DFT results

BS2Sc4Se (space group I-4m2)
functional: DFT (r2SCAN)
shear elastic modulus: 70.5 GPa
Young's modulus (Y): 170 GPa
Poisson's ratio: 0.21
ρ: 3.88 g/cm³
B: 96.2 GPa
AU: 0.30

selenium (Se) (space group Cc)
functional: r2SCAN+rVV10
shear elastic modulus: 2.9 GPa
Young's modulus (Y): 7.7 GPa
Poisson's ratio: 0.34
ρ: 3.78 g/cm³
B: 7.5 GPa
AU: 6.1
lab value: Se (amorphous): shear modulus 3.69 GPa (derived from measured elastic constants), Young's modulus 10.21 GPa (derived from measured elastic constants), Poisson's ratio 0.33; Se (grey, P3121): density 4.82 g/cm³ (293 K); Se (phase not stated): bulk modulus 9.1 GPa (298 K, isothermal)

Ca4Pd3Si (space group Pmm2)
functional: DFT (r2SCAN)
shear elastic modulus: 19.9 GPa
Young's modulus (Y): 52.5 GPa
Poisson's ratio: 0.32
ρ: 4.36 g/cm³
B: 47.0 GPa
AU: 0.58

BBa2Pt6Sn (space group R-3m)
functional: DFT (r2SCAN)
shear elastic modulus: 32.7 GPa
Young's modulus (Y): 89.7 GPa
Poisson's ratio: 0.37
ρ: 12.9 g/cm³
B: 113 GPa
AU: 0.86

InPt4Rh (space group C2/m)
functional: DFT (r2SCAN)
shear elastic modulus: 68.8 GPa
Young's modulus (Y): 188 GPa
Poisson's ratio: 0.37
ρ: 17.6 g/cm³
B: 234 GPa
AU: 0.46

CuNi2Ti (space group Pmmn)
functional: DFT (r2SCAN)
shear elastic modulus: 71.3 GPa
Young's modulus (Y): 191 GPa
Poisson's ratio: 0.34
ρ: 8.05 g/cm³
B: 194 GPa
AU: 0.45

AlAuMg (space group Pnma)
functional: DFT (r2SCAN)
shear elastic modulus: 32.2 GPa
Young's modulus (Y): 86.7 GPa
Poisson's ratio: 0.35
ρ: 7.64 g/cm³
B: 92.7 GPa
AU: 0.89

Y2NCl3 (space group Pbcn)
functional: DFT (r2SCAN)
shear elastic modulus: 29.6 GPa
Young's modulus (Y): 76.9 GPa
Poisson's ratio: 0.30
ρ: 3.77 g/cm³
B: 64.2 GPa
AU: 1.0

Cs3PaPu3Se8 (space group R-3m)
functional: r2SCAN+rVV10
shear elastic modulus: 17.8 GPa
Young's modulus (Y): 45.0 GPa
Poisson's ratio: 0.26
ρ: 6.21 g/cm³
B: 31.4 GPa
AU: 0.70

Ga3Mg3Ni (space group C2/m)
functional: DFT (r2SCAN)
shear elastic modulus: 29.2 GPa
Young's modulus (Y): 76.5 GPa
Poisson's ratio: 0.31
ρ: 4.53 g/cm³
B: 66.5 GPa
AU: 0.37

neodymium oxyselenide (Nd2O2Se) (space group P-3m1)
functional: DFT (r2SCAN)
shear elastic modulus: 57.6 GPa
Young's modulus (Y): 147 GPa
Poisson's ratio: 0.27
ρ: 6.78 g/cm³
B: 108 GPa
AU: 0.11

CoO6RhSr3 (space group C2/c)
functional: r2SCAN+U
shear elastic modulus: 55.2 GPa
Young's modulus (Y): 143 GPa
Poisson's ratio: 0.30
ρ: 5.87 g/cm³
B: 116 GPa
AU: 0.47

AgMgSc2 (space group P4/mmm)
functional: DFT (r2SCAN)
shear elastic modulus: 43.8 GPa
Young's modulus (Y): 108 GPa
Poisson's ratio: 0.23
ρ: 4.36 g/cm³
B: 67.5 GPa
AU: 0.93

K2SrVB5O12 (space group P21)
functional: DFT (r2SCAN)
shear elastic modulus: 23.6 GPa
Young's modulus (Y): 61.4 GPa
Poisson's ratio: 0.30
ρ: 2.80 g/cm³
B: 46.9 GPa
AU: 1.2

Sr3Cu2Si4 (space group C2/m)
functional: DFT (r2SCAN)
shear elastic modulus: 44.9 GPa
Young's modulus (Y): 110 GPa
Poisson's ratio: 0.22
ρ: 4.10 g/cm³
B: 64.0 GPa
AU: 0.17

C10H15Br2Cl3O (space group P2_1)
functional: r2SCAN+rVV10
shear elastic modulus: 4.9 GPa
Young's modulus (Y): 12.8 GPa
Poisson's ratio: 0.32
ρ: 1.94 g/cm³
B: 11.6 GPa
AU: 1.1

ZrPdAu (space group I4mm)
functional: DFT (r2SCAN)
shear elastic modulus: 61.4 GPa
Young's modulus (Y): 164 GPa
Poisson's ratio: 0.34
ρ: 12.2 g/cm³
B: 165 GPa
AU: 1.3

CaO4V2 (space group R3m)
functional: r2SCAN+U
shear elastic modulus: 46.4 GPa
Young's modulus (Y): 126 GPa
Poisson's ratio: 0.36
ρ: 4.04 g/cm³
B: 148 GPa
AU: 0.56

kieserite-type CoSeO4·H2O
functional: r2SCAN+U
shear elastic modulus: 23.6 GPa
Young's modulus (Y): 61.9 GPa
Poisson's ratio: 0.31
ρ: 3.80 g/cm³
B: 50.6 GPa
AU: 1.6

Ga3Ge2Mg3Zn (space group P-62m)
functional: DFT (r2SCAN)
shear elastic modulus: 18.8 GPa
Young's modulus (Y): 51.6 GPa
Poisson's ratio: 0.37
ρ: 5.02 g/cm³
B: 65.0 GPa
AU: 1.4

Sb6SnTe10 (space group R-3m)
functional: r2SCAN+rVV10
shear elastic modulus: 21.3 GPa
Young's modulus (Y): 52.5 GPa
Poisson's ratio: 0.23
ρ: 6.36 g/cm³
B: 30.6 GPa
AU: 1.7

CsNaPuCl6 (space group P-31c)
functional: r2SCAN+rVV10
shear elastic modulus: 3.5 GPa
Young's modulus (Y): 9.7 GPa
Poisson's ratio: 0.37
ρ: 3.18 g/cm³
B: 11.2 GPa
AU: 5.5

Sr2CoScAsO3 (space group P4/nmm)
functional: DFT (r2SCAN)
shear elastic modulus: 57.4 GPa
Young's modulus (Y): 145 GPa
Poisson's ratio: 0.26
ρ: 5.27 g/cm³
B: 98.8 GPa
AU: 0.17

C3SnTi4 (space group P6_3/mmc)
functional: DFT (r2SCAN)
shear elastic modulus: 137 GPa
Young's modulus (Y): 331 GPa
Poisson's ratio: 0.20
ρ: 5.76 g/cm³
B: 185 GPa
AU: 0.04

Ba2Ga4InZn3 (space group P-4m2)
functional: DFT (r2SCAN)
shear elastic modulus: 34.4 GPa
Young's modulus (Y): 84.5 GPa
Poisson's ratio: 0.23
ρ: 6.28 g/cm³
B: 51.9 GPa
AU: 0.43

BCaCuN (space group P4/nmm)
functional: DFT (r2SCAN)
shear elastic modulus: 70.8 GPa
Young's modulus (Y): 177 GPa
Poisson's ratio: 0.25
ρ: 4.37 g/cm³
B: 120 GPa
AU: 0.30

Ag3Au4Pd (space group I4/mmm)
functional: DFT (r2SCAN)
shear elastic modulus: 29.8 GPa
Young's modulus (Y): 83.3 GPa
Poisson's ratio: 0.40
ρ: 14.8 g/cm³
B: 136 GPa
AU: 1.0

Ag2Ba2Zn3 (space group C2/m)
functional: DFT (r2SCAN)
shear elastic modulus: 14.2 GPa
Young's modulus (Y): 37.7 GPa
Poisson's ratio: 0.33
ρ: 5.96 g/cm³
B: 36.3 GPa
AU: 0.75

Al5Cu5Sc2 (space group Pmmm)
functional: DFT (r2SCAN)
shear elastic modulus: 80.5 GPa
Young's modulus (Y): 196 GPa
Poisson's ratio: 0.22
ρ: 4.96 g/cm³
B: 116 GPa
AU: 0.04

Mg2RuIn (space group Imm2)
functional: DFT (r2SCAN)
shear elastic modulus: 58.4 GPa
Young's modulus (Y): 143 GPa
Poisson's ratio: 0.23
ρ: 6.27 g/cm³
B: 86.7 GPa
AU: 2.0

MoO7Te2 (space group P2_1/c)
functional: DFT (r2SCAN)
shear elastic modulus: 23.0 GPa
Young's modulus (Y): 54.6 GPa
Poisson's ratio: 0.19
ρ: 5.13 g/cm³
B: 26.2 GPa
AU: 1.4

AgBaMg2Pt (space group I4mm)
functional: DFT (r2SCAN)
shear elastic modulus: 19.3 GPa
Young's modulus (Y): 51.3 GPa
Poisson's ratio: 0.33
ρ: 6.62 g/cm³
B: 49.6 GPa
AU: 0.10